Simulation summary

At the TM level, Ta2CoAl3 [R-3m] (+1% uniaxial strain along [11-20], other dimensions held) shows a computed E_gap of 0.00 eV. According to HSE, SrAg2Se2 [P-3m1] has a bulk modulus B of 50 GPa. According to GGA-PBEsol, Ba₃Se₅Ti [I4/mcm] has an E_form of -1.78 eV/atom. According to GGA-PBEsol, Mg2AsN3 [Cmc21] has a static relative permittivity of 9.1. According to GGA-PBEsol, ordered Sc₀.₇₅In₀.₂₅N [Cmmm] (biaxially strained by +4.5% in the (001) plane, cell otherwise fixed) has a computed direct band gap of 0.592 eV. At the r²SCAN level, 2H-CuO₂Y (biaxial ε∥ = +0.5%, (0001) plane) (remark: without LO-TO splitting) shows a top zone-centre optical mode of 732 cm-1. At the HISS level, Pb₆SSeTe₄ [C2/m] shows a cell volume per atom of 31.9 A^3/atom. At the GGA-PBEsol level, zinc-blende indium(III) nitride (biaxial ε∥ = -1.5%, (110) plane) shows a strain energy of 5.247 meV/atom and a mean biaxial stress (tension positive) of -3.629 GPa. According to HSE, Y2Ni2Ga [Immm] (-1.5% biaxial strain in the (001) plane) (remark: without LO-TO splitting) has a top zone-centre optical mode of 220 cm-1. At the HSE level, ScZrP [P4/nmm] (on the lattice of ScTiP) shows a computed E_gap of 0.00 eV. At the PET-MAD-S 1.6 (machine-learned potential) level, GaY₂Zn [Amm2] shows an E_form of -0.57 eV/atom. According to HSE, FrK₂O₄Ta [I4̄2m] has a lowest zone-center optical phonon frequency (negative if imaginary) of 46.11 cm-1. At the SevenNet-0+D3(BJ) (machine-learned potential) level, O₆PbSn₂Sr [Imm2] shows an arithmetic mean of the Voigt and Reuss shear moduli of 65.28 GPa, a Hill-averaged Young's modulus of 171.3 GPa, a Poisson's ratio (Voigt–Reuss–Hill average) of 0.312, a polycrystalline P-wave velocity of 5.594 km/s, a vt (polycrystal) of 2.924 km/s and a Debye temperature from elastic constants of 407.4 K. According to HSE, B₂HfNi₂ [Fmmm] has a D(E) averaged from about 0.4 eV below to about 0.4 eV above EF of 0.349 states/eV per atom. At the r²SCAN level, CuMgZn₂ [Cmmm] (cell parameters taken from MgAgZn₂) shows a D(E) averaged from about 0.2 eV below to about 0.2 eV above EF of 0.289 states/eV per atom, an average electron speed at the Fermi level of 10.72 10⁵ m/s, a Drude plasma energy ħω_p averaged over directions of 8.445 eV and a (ρλ)_avg over directions of 8.617 10⁻¹⁶ Ω m². According to GGA-PBEsol, HfNiSi₃Ti [Amm2] (remark: without LO-TO splitting) has a top zone-centre optical mode of 407 cm-1.